Simulation summary

Crystal & Case & Functional & Remark & Reaction energy per molecule (from the uncoated surface and the gas, negative if favourable) [eV] & Work function of the uncoated surface [eV] \\
\hline
clean Nb(110) & ordered monolayer of the thiol C18H38S (R-SH → RS* + ½ H2, R = octadecyl), 3.72 molecules per nm², 2 per cell & BEEF-vdW on rev-vdW-DF2 geometries & not checked against measurements & -3.70 & 4.68 \\